DFT results

Within HSE06, O interstitial near the Si(001) interface with SiO$_2$ (0.4 Å deep in the Si from interface 1, bonds to 2 Si at charge +2 vs. 2 Si at charge -2) (remark: one site in one model; one charge is only metastable; includes a wider rearrangement of the stack; its rebonding leaves an atom further out short of a bond; the defect moves or rebonds away from this site; this method missed its lab check) is found to have a transition level above valence band of amorphous SiO2 (0/-2) of 5.89 eV and a transition level below conduction band of amorphous SiO2 (0/-2) of 1.58 eV.

interstitial C near the interface of nitrided SiO2 on 4H-SiC(11-20) (7.3 Å into the 4H-SiC from interface 2, bonded to 1 C + 2 Si at charge +2, bonded to 1 C + 3 Si at charge -2) was studied in HSE06 (remark: one site in one model; this method missed its lab check), where its transition level above valence band of amorphous SiO2 (+1/0) equals 4.12 eV, its transition level below conduction band of amorphous SiO2 (+1/0) equals 3.35 eV, its transition level above valence band of 4H-SiC (0/-1) equals 2.60 eV, its transition level below conduction band of 4H-SiC (0/-1) equals 0.54 eV, its transition level above valence band of amorphous SiO2 (0/-1) equals 5.19 eV and its transition level below conduction band of amorphous SiO2 (0/-1) equals 2.28 eV.